{"compound": "MnCoZrSi2", "space_group": "I-4m2", "method": "PBEsol", "density of states within about 0.2 eV of the Fermi energy [states/eV per atom]": 0.987, "DOS spin polarization near EF [%]": -51.59, "highest spin magnetic moment among all atomic sites [μB]": 1.460, "magneto-crystalline anisotropy energy per atom (positive values indicate an easy axis) [meV/atom]": -0.013, "magnetocrystalline anisotropy constant K (K > 0 for an easy axis) [MJ/m³]": -0.147, "local orbital moment on the most magnetic species [μB]": 0.022}
{"compound": "Na3PTe4", "space_group": "Pmn2_1", "method": "PET-OMat-S (machine-learned potential)", "lowest optical phonon frequency at Γ (imaginary shown as negative) [1/cm]": 16.93}
{"compound": "CaTaNbRu3", "space_group": "I4/mmm", "method": "PBEsol", "formation enthalpy [eV per atom]": -0.21}
{"compound": "Y2Co4Si3P", "space_group": "P4mm", "system": "ε_[110] = +1%, uniaxial", "method": "r2SCAN", "theoretical Eg [eV]": 0.00}
{"compound": "ScPt2Ag", "space_group": "P4/mmm", "method": "PBEsol", "V/N [Å³/atom]": 15.9}
{"compound": "V5Tl", "space_group": "Cmmm", "method": "PBEsol", "density of states within about 0.2 eV of the Fermi energy [states/eV per atom]": 0.763, "modulus of rigidity (Hill average) [GPa]": 77.13, "Hill-averaged Young's modulus [GPa]": 201.5, "ν_VRH": 0.306, "longitudinal acoustic velocity (polycrystalline average) [km s⁻¹]": 5.583, "transverse sound velocity vt of the polycrystalline aggregate [km s⁻¹]": 2.950}
{"compound": "C12H10Cl2HgN2O4", "space_group": "P-1", "system": "1.5 GPa", "method": "r2SCAN+D3(BJ)-ATM", "remark": "doubtful", "direction-averaged hole mass mh (harmonic mean) [m_e]": 1.822}
{"compound": "Ca2Al3Ga5", "space_group": "C222", "method": "optPBE-vdW", "density of states within about 0.2 eV of the Fermi energy [states/eV per atom]": 0.255}
{"compound": "Ba2CuP2", "space_group": "Cmc2_1", "method": "WC", "remark": "doubtful: it includes the strain energy of another functional's geometry", "formation enthalpy [eV per atom]": -0.83}
{"compound": "GeZrO3", "space_group": "Pm-3m", "method": "HSE06", "theoretical Eg [eV]": 2.53}
{"compound": "TaRh5", "space_group": "Cmmm", "system": "(010) plane strained biaxially by +0.5%", "method": "r2SCAN", "maximum first-shell Rh–neighbour separation r_max [Å]": 2.783, "εzz (z normal to the (010) plane) [%]": -0.473}
{"compound": "Sc5Co4Ge", "space_group": "P4/mmm", "method": "HSE06", "theoretical Eg [eV]": 0.00}